UThO2N2 (R-3m, No. 166) was studied in DFT-r2SCAN, where its net magnetization equals 0.00 μ_B/atom.
Within DFT-r2SCAN, K2CuO2 (Ibam) is found to have a net magnetization of 0.00 μ_B/atom.